Calculated properties

| Crystal | Symmetry | Theory | Electrons per atom (filled shells, Ru 4d) | Band centre from the Fermi level (filled shells, Ru 4d) [eV] | Electrons per atom (filled shells, Pt 5d) | Band centre from the Fermi level (filled shells, Pt 5d) [eV] | Electrons per atom (filled shells, Ga 4s) | Band centre from the Fermi level (filled shells, Ga 4s) [eV] |
|---|---|---|---|---|---|---|---|---|
| orthorhombic Ru3PtGa4 | Pmmm, No. 47 | r2SCAN | 7.5 | -2.07 | 9.0 | -3.83 | 0.9 | -7.66 |